Computed values

hydroxylated α-Al2O3(0001), with 15.3 bridging OH per nm², after adsorbing 1.5 HF per nm², reaction HF(g) → HF(surface, split or whole), 1.37 nm² cell / RPBE//r2SCAN+rVV10 (remark: not checked against measurements; a rebuilt layer, which a real surface needn't reach) / mean reaction energy between zero coverage and this coverage -1.06 eV / ΔE_r averaged over the coverage interval starting at 0.7 nm⁻² and ending at this coverage -1.06 eV
InGaZnO4 (amorphous, quench rate = 270 K/ps), Ga atom (bonded to 4 O at 1.84 to 1.93 Å), defect-free, quenched sample 3 / r2SCAN with semicore states (remark: such values missed their lab check; a learned potential made the glass) / C_Q(⁷¹Ga) 25.4 MHz
reaction Ir(EtCp)(cod)* + O* → Ir(cyclo[C(CHCH3)CHCHCHCH])(cod)* + OH* on Ir(111) precovered with 5.0 O per nm², 1.61 nm² cell, cod: 1,5-cyclooctadiene / optB88-vdW//rev-vdW-DF2 (remark: the same calculation in rev-vdW-DF2 missed its lab check on clean surfaces' barriers; the clean surface's cell may differ in width) / change in apparent activation energy relative to the clean surface, both measured from the gas phase -0.14 eV
OH-terminated amorphous SiO2 (4.1 OH nm⁻²), reaction O-H* + Ru(EtCp)2 → O-Ru(EtCp)* + EtCpH (Ru(EtCp)2 = bis(ethylcyclopentadienyl)ruthenium) at a full inhibitor layer of (3-aminopropyl)triethoxysilane (bound by APTES + H* → SiC7H18NO2* + C2H6O; 1.4 per nm²), 1.45 nm² cell / rev-vdW-DF2//r2SCAN+rVV10 (remark: not checked against measurements; one patch of a glass that a learned potential made; the slab has a lower form) / reaction energy with the products still adsorbed, referenced to the separated reactants 1.25 eV